Calculated properties

amorphous SiN:H network in which H makes up 20% of the atoms (Si44N62H26 cell), reaction Si-N + H2S → Si-SH + H-N of one molecule with one Si-N bond, at one 1.79 Å bond picked for a low transition state, with the attacked Si bonded to 1 H and 3 N, and the leaving N to 1 H and 2 Si at angles of 119° and 126° to the bond, in the product | r²SCAN+rVV10 (remark: the glass is a bond-switching model) | interatomic distance from the attacked Si center to the leaving-group N 2.77 Å | Si···S separation of the attacked centre and the guest molecule's S 2.17 Å | S–H distance (S from the molecule, H the transferred atom) 2.42 Å | N(leaving)–H(transferred) distance 1.02 Å
hydrogenated amorphous silicon carbonitride (SiCN:H) with 39% H (modelled as Si36N22C28H54), reaction Si-N + H2O → Si-OH + H-N of one molecule with one Si-N bond, at one 1.77 Å bond picked for a low transition state, with the attacked Si bonded to 2 N and 2 C, and the leaving N to 1 H and 2 Si at angles of 116° and 118° to the bond, in the product | r²SCAN+rVV10 (remark: the glass is a bond-switching model) | interatomic distance from the attacked Si center to the leaving-group N 3.08 Å | Si···O separation of the attacked centre and the guest molecule's O 1.64 Å | O–H distance (O from the molecule, H the transferred atom) 2.54 Å | N(leaving)–H(transferred) distance 1.02 Å